Within r²SCAN with semicore states, an O atom (bonded to 2 Ga and 1 Zn at 1.84 to 2.11 Å) in Ga-Zn-O in the amorphous phase (Ga:Zn at. ratio 5:1) (undefected host, quenched structure no. 7) (remark: such values missed their lab check; a learned potential made the glass) is found to have an electric quadrupole coupling constant C_Q of the O-17 nucleus of 5.03 MHz.